## orthorhombic Hf₂Ag (Cmmm, orthorhombic)
r²SCAN results
ΔHf: 0.16 eV per atom

## triclinic tungsten thiotetrabromide (P1̄, triclinic), in the WSCl₄ lattice
rev-vdW-DF2 results
threshold energy for strong absorption (10 per micrometer): 1.272 eV
spectral reflectance at 589 nm: 34.35 %
refractive index at 589 nm: 3.162
Im(ñ) at 589 nm: 1.395
refractive index at 193 nm: 1.723
Im(ñ) at 193 nm: 1.107